DFT (r2SCAN) gives Mg8Ru (I4/mmm) a resistivity times mean free path along worst axis of 22.8 ×10⁻¹⁶ Ω m².
DFT (r2SCAN) gives SrIrPdGaSn (P4/nmm) a resistivity times mean free path along worst axis of 24.6 ×10⁻¹⁶ Ω m².
DFT (r2SCAN) gives MnPd₆Cu₂ (C2/m) a resistivity times mean free path along worst axis of 16.4 ×10⁻¹⁶ Ω m².
DFT (r2SCAN) gives SrRh₂Sn (P6₃/mmc) a resistivity times mean free path along worst axis of 28.5 ×10⁻¹⁶ Ω m².
DFT (r2SCAN) gives CaPd7Bi2 (I4/mmm) a resistivity times mean free path along worst axis of 24.5 ×10⁻¹⁶ Ω m².
DFT (r2SCAN) predicts that CaY₂Co (P4/mmm) has a resistivity times mean free path along worst axis of 384 ×10⁻¹⁶ Ω m².
DFT (r2SCAN) gives LaMg₅Pt₂ (Immm) a resistivity times mean free path along worst axis of 19.0 ×10⁻¹⁶ Ω m².
DFT (r2SCAN) predicts that Hf4Zn3In (Pmmm) has a resistivity times mean free path along worst axis of 21.2 ×10⁻¹⁶ Ω m².
DFT (r2SCAN) predicts that Y₆AgZn₅ (Cmmm) has a resistivity times mean free path along worst axis of 17.7 ×10⁻¹⁶ Ω m².
DFT (r2SCAN) predicts that ScNiAl5 (P4/mmm) has a resistivity times mean free path along worst axis of 29.5 ×10⁻¹⁶ Ω m².
DFT (r2SCAN) predicts that HfVRh₄Zn₂ (P4/mmm) has a resistivity times mean free path along worst axis of 28.1 ×10⁻¹⁶ Ω m² and a spin polarisation of current of 14 %.
DFT (r2SCAN) predicts that TbNiGa4 (Cmcm) has a resistivity times mean free path along worst axis of 25.7 ×10⁻¹⁶ Ω m².
DFT (r2SCAN) gives Ca₂Ag₅Au₄ (Fmmm) a resistivity times mean free path along worst axis of 20.9 ×10⁻¹⁶ Ω m².
DFT (r2SCAN) predicts that RhPdSn₆ (C2/m) has a resistivity times mean free path along worst axis of 23.8 ×10⁻¹⁶ Ω m².
DFT (r2SCAN) gives ScAg₂Si₂ (I4/mmm) a resistivity times mean free path along worst axis of 21.7 ×10⁻¹⁶ Ω m².
r²SCAN+rVV10 predicts that Mn₂CrSe₆ (C2/m) has a resistivity times mean free path along worst axis of 89.4 ×10⁻¹⁶ Ω m² and a spin polarisation of current of 27 %.
DFT (r2SCAN) gives Sr₂RhN₂ (I4/mmm) a resistivity times mean free path along worst axis of 39.5 ×10⁻¹⁶ Ω m² and a spin polarisation of current of 72 %.
DFT (r2SCAN) predicts that Zn₄Al₃ (C2/m) has a resistivity times mean free path along worst axis of 10.3 ×10⁻¹⁶ Ω m².
DFT (r2SCAN) gives Hf₂V₃Mo (R3̄m) a resistivity times mean free path along worst axis of 12.4 ×10⁻¹⁶ Ω m² and a spin polarisation of current of 2 %.
DFT (r2SCAN) gives FePd₄CuGa₂ (P4/mmm) a resistivity times mean free path along worst axis of 32.2 ×10⁻¹⁶ Ω m².
DFT (r2SCAN) predicts that SrNi4Ga6 (P-6m2) has a resistivity times mean free path along worst axis of 26.4 ×10⁻¹⁶ Ω m².
DFT (r2SCAN) predicts that HfPtAl₅ (P4/mmm) has a resistivity times mean free path along worst axis of 25.3 ×10⁻¹⁶ Ω m².
DFT (r2SCAN) predicts that ZrPd (Pmma) has a resistivity times mean free path along worst axis of 10.8 ×10⁻¹⁶ Ω m².
DFT (r2SCAN) predicts that Zr₅MnRu₄ (P4/mmm) has a resistivity times mean free path along worst axis of 21.1 ×10⁻¹⁶ Ω m² and a spin polarisation of current of 16 %.